DFT results

Crystal	Symmetry	Case	Functional	Remark	Result
amorphous InGaZnO₄ cooled from the melt at 270 K/ps	-	O atom (bonded to 3 In and 1 Zn; 3.41 Å from the defect) at interstitial H (charge +1; as a hydroxyl; nearest metals Zn at 2.3 Å, Zn at 2.6 Å, In at 2.7 Å, Ga at 2.7 Å and Zn at 2.7 Å)	HSE06 on r2SCAN geometries	such values missed their lab check; a learned potential made the glass	oxygen-17 quadrupolar coupling C_Q -1.81 MHz
adsorbate-free AlN(101̄0)	-	ordered monolayer of the phosphonic acid C6H7O3P (R-PO(OH)2 → RPO3H* + H*, R = phenyl, H* on a surface anion)	optB88-vdW on rev-vdW-DF2 geometries	not checked against measurements; a small difference, which magnifies errors; at one density or more, protons moved, so the layer isn't quite the equation's product	reaction energy ΔE_r per molecule inserted into the monolayer (from 2.59 to 3.24 molecules/nm², negative if downhill) -7.8 eV
the reaction Mo((CH3)3CN)2(N(CH3)2)2* → Mo((CH3)3CN)2(N(CH3)2)* + N(CH3)2* on Si-terminated tetragonal MoSi2(112) precovered with 4.8 Cl per nm²	-	1.65 nm² cell	optB88-vdW//rev-vdW-DF2	the same calculation in rev-vdW-DF2 missed its lab check on clean surfaces' barriers; the surface itself rearranges; the layer rearranges into a higher form than its reference, and a lower one may exist	activation energy from the adsorbed reactant 1.14 eV
trigonal NbLiO₃	-	Mn(Nb) center	DD-RSH-CAM	a further charge may be stable; this method missed its lab check	most positive thermodynamically stable charge state 2 e; lowest stable defect charge state -3 e
an O vacancy with added 2 F near the interface of amorphous HfO2 on amorphous SiO2	-	1.5 Å into the amorphous SiO2 from interface 1	r²SCAN	one site in one model; shallow levels aren't counted	stable charge state across the a-HfO₂ band gap 0.00 e
amorphous In-Ga-Zn-O (In:Ga:Zn = 1:3:6)	-	O atom (bonded to 1 In, 1 Ga and 2 Zn; 3.32 Å from the defect) at an O vacancy holding two H (charge 0; as two H on metals; the missing O was bonded to 4 Zn; nearest metals Zn at 1.8 Å, Zn at 2.1 Å, Zn at 2.4 Å, Zn at 2.8 Å and Ga at 3.4 Å)	r²SCAN	not checked against measurements; a learned potential made the glass; with the core hole its sign may differ	initial-state O 1s binding energy relative to the average for oxygen in the defect-free film 0.27 eV; defect-induced initial-state shift in the O 1s binding energy of the same atom -0.03 eV
Ni(iPr-amd)2 adsorbed on Ni/Si-terminated NiSi(111) precovered with 0.6 iPr-amd per nm²	-	1.54 nm² cell, iPr-amd: N,N'-diisopropylacetamidinate	rev-vdW-DF2	this method missed its lab check on clean surfaces; the surface itself rearranges; it binds differently on the clean surface	adsorption energy difference from the bare surface (positive if weaker) 1.06 eV
amorphous In-Ga-Zn-O (In:Ga:Zn = 2:3:1)	-	O atom (bonded to 4 In at 2.11 to 2.33 Å), defect-free, quenched sample 7	r2SCAN with semicore states	such values missed their lab check; a learned potential made the glass	oxygen-17 quadrupolar coupling C_Q -1.65 MHz
β-Si3N4(0001) with 6.0 NH2 and 6.0 NH per nm²	-	etch step (*N)2(*NH)Si(OCH3) + HCl(g) → (*N)2(*NH)SiCl + CH3OH(g) (HCl replacing OCH3), 1.50 nm² cell	r2SCAN+rVV10	-	product Si-Cl bond length (new bond) 2.10 Å
amorphous In-Ga-Zn-O (In:Ga:Zn = 1:4:1)	-	Ga atom (bonded to 4 O; to 5 O without the defect; 2.07 Å from the defect) at an O vacancy (charge +2; the missing O was bonded to 1 In and 2 Ga; nearest metals Ga at 2.1 Å, In at 2.1 Å, Ga at 2.6 Å, Ga at 3.0 Å and In at 3.5 Å)	HSE06 on r2SCAN geometries	such values missed their lab check; a learned potential made the glass	⁷¹Ga quadrupolar coupling constant C_Q -20.2 MHz
reaction TaCp2N* → TaCp2* + N* on N-terminated ε-TaN(10-11)	-	-	r2SCAN+rVV10//rev-vdW-DF2	the same calculation in rev-vdW-DF2 missed its lab check; an adsorbate's ring lies on the surface, and has nearly left its metal; the saddle has no imaginary mode on a rigid slab; the barrier may be far too high, as the path may not begin at the reactant's lowest pose	activation energy from the adsorbed reactant 1.55 eV
Ti diffusion along the Σ3(111)[11̄0] symmetric tilt GB in fcc Cu	-	-	RPBE	the same calculation in r2SCAN missed its lab check	energy of Ti in the substitutional position above its ground-state configuration there 0.00 eV; energy of substitutional Ti paired with an Cu-site vacancy, relative to the lowest-energy Ti state there 0.95 eV
ordered Hf₀.₅Zr₀.₅O₂	Pc, no. 7	Ga(Hf)–Al(Zr) pair, polar orthorhombic phase, Hf and Zr in alternate (001) planes, charge -1, spin 1/2, about C1 symmetry, nucleus: Al with 6 O at 1.92 to 2.00 Å, part of the defect, 1.95 Å from the atom with the most spin	HSE06	this charge is never the stable one	quadrupole coupling constant C_Q(²⁷Al) 2.85 MHz; asymmetry of the EFG tensor 0.65; Voronoi atomic spin population ρ -0.007 electrons; PAW-sphere s spin population of the atom -0.003 electrons; p-projected spin magnetization within the atom's PAW sphere -0.004 electrons; integrated d spin density inside the atomic PAW sphere -0.001 electrons
amorphous indium gallium oxide with an atomic In:Ga ratio of 2:1	-	O atom (bonded to 3 In and 1 Ga; to 2 In and 1 Ga without the defect; 2.55 Å from the defect) at interstitial H (charge -1; as H on metal; nearest metals In at 1.7 Å, Ga at 2.6 Å, In at 2.8 Å, In at 3.0 Å and In at 3.4 Å)	r²SCAN	such values missed their lab check; a learned potential made the glass; usually not the lowest form at this charge; includes a lasting rearrangement of the glass	oxygen-17 quadrupolar coupling C_Q 4.55 MHz; asymmetry η_Q of the quadrupole coupling tensor 0.33
Σ3 (112)[11̄0] symmetric tilt CSL boundary in CsCl-type IrAl with Al substituted by Ta	-	one solute atom per 0.88 nm²	RPBE	not checked against measurements	ΔW_sep per solute atom (Rice-Wang), solute at the most stable site of either fracture surface, negative for embrittlement -0.66 eV
NbC	Fm-3m	N trapped at a vacancy of C, N next to 6 Nb, including the vacancy's formation, N taken from N2 gas, removed C referred to the pure element	r²SCAN	not checked against measurements; the defect's cell may have distorted, which slightly raises its energy	heat of solution without zero-point correction -1.00 eV; dissolution energy including zero-point vibrational energy -1.00 eV